DFT results

Q: What does harmonic transition-state theory on r2SCAN+rVV10//rev-vdW-DF2 give for the reaction Ru(cymene)(chd)* → Ru(cymene)* + chd* on Ru(10-15) (chd: 1,3-cyclohexadiene, cymene: p-cymene) (remark: the same calculation in rev-vdW-DF2 missed its lab check on barriers; an adsorbate's ring lies on the surface, and has nearly left its metal)?
A: The log10 of the forward rate coefficient in s⁻¹ at 200 °C is 7.6, the log10 of the forward rate coefficient in s⁻¹ at 300 °C is 8.6, the log10 of the forward rate coefficient in s⁻¹ at 400 °C is 9.4 and the log10 of the reverse reaction rate per site in s⁻¹ at unit coverages and 300 °C is 1.0.

Q: What does harmonic transition-state theory on r2SCAN+rVV10//rev-vdW-DF2 give for the reaction Mo((CH3)3CN)2(N(CH3)2)2* → Mo((CH3)3CN)2(N(CH3)2)* + N(CH3)2* on Mo(321) precovered with 1.8 (CH3)3CN per nm² (1.67 nm² cell) (remark: the same calculation in rev-vdW-DF2 missed its lab check on clean surfaces' barriers; it may split as it lands; may be too fast, as any rise to the separated fragments isn't counted)?
A: The log10 of the forward rate coefficient in s⁻¹ at 200 °C is 11.1, the log10 of the forward rate coefficient in s⁻¹ at 300 °C is 11.2 and the log10 of the forward rate coefficient in s⁻¹ at 400 °C is 11.3.

Task: estimate the harmonic transition-state theory on r2SCAN+rVV10//rev-vdW-DF2 result for C–F bond cleavage in chemisorbed CF, leaving C and F adatoms on Ir(100) (remark: the same calculation in rev-vdW-DF2 missed its lab check on barriers).
Answer: log10 of the forward rate coefficient in s⁻¹ at 200 °C -1.5, log10 of the forward rate coefficient in s⁻¹ at 300 °C 1.1, log10 of the forward rate coefficient in s⁻¹ at 400 °C 2.9 and log10 of the reverse reaction rate per site in s⁻¹ at unit coverages and 300 °C -0.5

Q: What does harmonic transition-state theory on r2SCAN+rVV10//rev-vdW-DF2 give for CHC(O)CHCC* dissociation to CCCHC(C)O* + H* at the (100) surface of rhodium (remark: the same calculation in rev-vdW-DF2 missed its lab check on barriers)?
A: The log10 of the forward rate coefficient in s⁻¹ at 200 °C is 7.6, the log10 of the forward rate coefficient in s⁻¹ at 300 °C is 8.8, the log10 of the forward rate coefficient in s⁻¹ at 400 °C is 9.6 and the log10 of the reverse reaction rate per site in s⁻¹ at unit coverages and 300 °C is 6.4.

Task: estimate the harmonic transition-state theory on optB88-vdW//rev-vdW-DF2 result for the reaction SiHCl3* → SiCl3* + H* on Si-terminated tetragonal MoSi2(112) precovered with 3.6 (Cp) per nm² (periodic surface cell of 1.65 square nanometres) (remark: the same calculation in rev-vdW-DF2 missed its lab check on clean surfaces' barriers; the barrier may be too high, as the path starts above the reactants' lowest state; the layer rearranges into a higher form than its reference, and a lower one may exist; the search may have missed a lower arrangement of the layer; the barrier may be too low, as DFT didn't follow the whole path; may be too fast, as any rise to the separated fragments isn't counted).
Answer: log10 of the forward rate coefficient in s⁻¹ at 200 °C -4.7, log10 of the forward rate coefficient in s⁻¹ at 300 °C -1.7, log10 of the forward rate coefficient in s⁻¹ at 400 °C 0.4 and log10(reaction probability per collision from the gas) at 300 °C, site blocking by the layer ignored -13.8